Calculated properties

Q: What does PBE+D3(BJ) give for VOF3 (P21/c) ((010) in-plane biaxial strain of -0.75%)?
A: The first-shell V bond distance (max.) is 1.878 Å and the perpendicular strain ε⊥ along the (010) normal is 0.575 %.

Q: What does DFT-PBEsol give for FeCoB2 (Pmn21) (+3% uniaxial strain along [010], other dimensions held) (remark: doubtful)?
A: The elastic strain energy is 7.886 meV atom⁻¹.

Q: What does DFT (LDA) give for Rb4NCl (C2/m) (remark: doubtful: it relaxed to a cell whose proportions differ from the given one's by over 8%)?
A: The computed E_gap is 0.00 eV.

Q: What does RPBE give for Cd2SSe (Cm)?
A: The hole effective mass mh* harmonically averaged over directions is 0.286 m_e.